We ran r2SCAN+rVV10 on dicarbonyl(cyclopentadienyl)(ethyl)ruthenium adsorbed on a full inhibitor layer of butanethiol (bound by BuSH → C4H9S* + ½ H2; 5.6 per nm²), less one molecule per cell, on bare TiN(100) surface (1.78 nm² cell) (remark: not checked against measurements; its electronic state is in doubt; the reference layer relaxed to a lower form) and found that its molecular adsorption energy (negative if bound) is -0.50 eV.
We ran r2SCAN+rVV10 on tetrakis(ethylmethylamido)hafnium adsorbed on chlorinated monoclinic HfO2(-111), with 2.3 terminal Cl and 6.9 bridging Cl per nm² (1.31 nm² cell) (remark: not checked against measurements; includes the strain of a crowded layer) and found that its molecular adsorption energy (negative if bound) is -0.82 eV.